hybrid DFT (HSE06) predicts that a Ga dangling bond (backed by two As and one O) with Mg in place of the Ga near the interface of Al2O3 on cation-terminated In0.5Ga0.5As(001) (0.3 Å into the In0.5Ga0.5As from interface 2, the lower cation-terminated (001) face of In0.5Ga0.5As against Al2O3) (remark: one site in one model; shallow levels aren't counted; the defect moves or rebonds away from this site) has a charge state stable throughout the band gap of In0.5Ga0.5As of 0.00 e.